Computed values

compound; symmetry; case; theory; remark; highest zone-center phonon frequency [cm-1]
ordered InSe0.5S0.5; No. 160; (0001) plane strained biaxially by +1.5%; optB88-vdW; without LO-TO splitting; 247